Computed values

Compound, System, Theory, Remark, Valence-band maximum (VBM) of the upper half-slab on the absolute vacuum scale [eV], "Lowest unoccupied eigenvalue of the upper half of the slab, aligned to the vacuum level [eV]"
"initially bare 4H-SiC(11-20), after adsorbing 7.5 F per nm²", 1.07 nm² cell, r2SCAN+rVV10, this method missed its lab check on level shifts, -7.19, -5.90
initially clean Si(111)-(2×2) adatom–rest-atom surface after adsorption of 11.7 I atoms per nm², 1.53 nm² cell, r2SCAN+rVV10, "a rebuilt layer, which a real surface needn't reach; this method missed its lab check on level shifts", -5.82, -5.04
"(2×1)-reconstructed Ge(100) with OH/H-capped dimers (one of each per dimer, every OH on the same side of the row) after OH→F exchange of 2.3 per nm²", 1.28 nm² cell, HSE06//r2SCAN+rVV10, r2SCAN+rVV10 missed its lab check on level shifts, -6.06, -4.29
"HBr/anatase-TiO₂(001) (coverage 0.8 nm⁻², clean starting surface)", 1.28 nm² cell, r2SCAN+rVV10, "a rebuilt layer, which a real surface needn't reach; the starting surface has a lower form", -7.54, -4.99
"reconstructed, F-bearing fluorinated monoclinic HfO₂(1̄11) surface with 4.6 HF adsorbed per nm²", 1.31 nm² cell, HSE06//r2SCAN+rVV10, "a rebuilt layer, which a real surface needn't reach", -9.77, -3.01
fluorinated MgO(111) (13.1 bridging F nm⁻²) with 8.7 HF nm⁻² adsorbed, 0.92 nm² cell, HSE06//r2SCAN+rVV10, "a rebuilt layer, which a real surface needn't reach", -7.53, -1.19
"hexagonal La₂O₃(0001), originally bare, after O-to-Cl substitution of 7.5 O per nm² at 2 Cl per replaced O", 1.20 nm² cell, HSE06//r2SCAN+rVV10, "a rebuilt layer, which a real surface needn't reach", -8.34, -3.51
"β-Si3N4(10-10) with 4.5 NH2 and 4.5 NH per nm², after adsorbing 3.0 HCl per nm²", 1.32 nm² cell, r2SCAN+rVV10, -, -6.03, -1.28
"Cl-covered GaAs(110) at a coverage of 11.8 Cl atoms/nm², starting from the clean surface", 1.35 nm² cell, r2SCAN+rVV10, "a rebuilt layer, which a real surface needn't reach; this method missed its lab check on level shifts", -6.96, -5.29
"a rearranged form of bare monoclinic ZrO2(001), after adsorbing 0.9 HBr per nm²", 1.07 nm² cell, r2SCAN+rVV10, -, -7.67, -3.26
"initially bare tetragonal SrTiO3(001), SrO-ended, after replacing 5.0 O per nm² by S", 1.21 nm² cell, HSE06//r2SCAN+rVV10, -, -6.25, -3.82